Simulation summary

crystal & space group & case & functional & remark & surface energy [J/m2] \\
\hline
Ir$_{8}$Ru & I4/mmm & (110) slab, slab thickness = 22.9 Å & r²SCAN & - & 3.11 \\
BaPdAlSi2 & I-4m2, #119 & (100) slab, 8.6 Å film & r2SCAN+rVV10 & doubtful: it includes the strain energy of another functional's geometry & 1.09 \\
Ti3Pd4In2 & P-3m1 & (10-10) surface, 3.8 Å film & HSE & doubtful: it includes the strain energy of another functional's geometry & 1.51 \\
AcCsSSe & R3m & (11$\bar{2}$0) slab, slab thickness = 6.7 Å & GGA-PBEsol & - & 0.60 \\
Cu$_{2}$Pt$_{3}$Mo & P4/mmm & (101) slab, slab thickness = 8.0 Å & EAM (force field) & - & 2.43 \\
cubic Zr2C & Fd-3m & (001) surface, 7.0 Å film & DFT-LDA & doubtful: it includes the strain energy of another functional's geometry & 2.13 \\
Cu$_{3}$Ni & P4/mmm & (110) slab, slab thickness = 7.1 Å & GGA-PBEsol & - & 2.06 \\
half-Heusler NiScSb & F$\bar{4}$3m & (110) slab, slab thickness = 10.7 Å & PET-OMat-S (machine-learned potential) & - & 1.33 \\
Sc5AsTe5 & C2/m & (100) surface, 6.0 Å film & r²SCAN & - & 1.01 \\
TiPd2In & Fm-3m & (110) surface, 6.7 Å film & r²SCAN & - & 1.42 \\
Cu$_{8}$Rh & I4/mmm & (110) slab, slab thickness = 16.1 Å & GGA-PBEsol & - & 1.85 \\
Ni4CuSe8 & F-43m & (001) surface, 9.9 Å film & DFT-LDA & doubtful: it includes the strain energy of another functional's geometry & 0.55 \\
GaTi$_{4}$C$_{2}$S & P$\bar{6}$m2 & (11$\bar{2}$0) slab, slab thickness = 4.7 Å & r²SCAN & - & 2.40 \\
D019 WIr3 & P63/mmc & (10-10) surface, 14.3 Å film & GGA-PBEsol & - & 3.40 \\
Ti$_{4}$NO & I4$_{1}$md & (110) slab, slab thickness = 12.3 Å & HISS & doubtful: it includes the strain energy of another functional's geometry & 2.86 \\
VMnInF$_{6}$ & P312 & (11$\bar{2}$0) slab, slab thickness = 5.5 Å & GGA-PBEsol & - & 0.25 \\
Ga$_{2}$AuIrLa & P4/nmm & (100) slab, slab thickness = 8.6 Å & DFT-LDA & doubtful: it includes the strain energy of another functional's geometry & 1.28 \\
NbWMo4 & Cmm2 & (100) surface, 9.5 Å film & GGA-PBEsol & - & 3.62 \\
Pb7Se6Te & C2/m & (001) surface, 9.6 Å film & HISS & doubtful: it includes the strain energy of another functional's geometry & 0.26 \\
GaSrSb & Pnma & (110) slab, slab thickness = 8.3 Å & AM05 & doubtful: it includes the strain energy of another functional's geometry & 0.59 \\
In$_{4}$NiSr & Cmcm & (110) slab, slab thickness = 4.3 Å & PET-OMat-S (machine-learned potential) & - & 0.66 \\
Al$_{4}$Ir$_{5}$Mo & P4/mmm & (101) slab, slab thickness = 5.7 Å & GGA-PBEsol & - & 2.98 \\
AgBaSeF & P4/nmm & (100) slab, slab thickness = 4.3 Å & optPBE-vdW & doubtful: it includes the strain energy of another functional's geometry & 0.65 \\
Hf2Zr7 & P-62m & (10-10) surface, 14.9 Å film & GGA-PBEsol & - & 1.83 \\
GaZn$_{3}$Sr$_{3}$ & P$\bar{1}$ & (010) slab, slab thickness = 11.1 Å & r²SCAN & doubtful: it includes the strain energy of another functional's geometry & 0.41 \\
In$_{4}$AuPdSr$_{2}$ & Amm2 & (010) slab, slab thickness = 6.8 Å & r2SCAN+SOC & doubtful: it includes the strain energy of another functional's geometry & 0.88 \\
Sc$_{3}$AsTe$_{2}$ & C2/c & (010) slab, slab thickness = 12.0 Å & GGA-PBEsol & - & 1.23 \\
BaRhIrSn2 & I-4m2 & (100) surface, 4.4 Å film & HSE & doubtful: it includes the strain energy of another functional's geometry & 0.99 \\
InTi$_{5}$ & P$\bar{6}$2m & (10$\bar{1}$0) slab, slab thickness = 4.4 Å & MACE-MPA-0 (machine-learned potential) & - & 1.84 \\
CuGaOS & P21/c & (110) surface, 8.9 Å film & r²SCAN & - & 0.39 \\
AlCo$_{2}$Zr$_{2}$ & P4/mbm & (100) slab, slab thickness = 6.9 Å & PET-OMat-S (machine-learned potential) & - & 1.79 \\
Pd$_{3}$Se$_{2}$ & Cmcm & (100) slab, slab thickness = 7.1 Å & SOGGA & doubtful: it includes the strain energy of another functional's geometry & 0.73 \\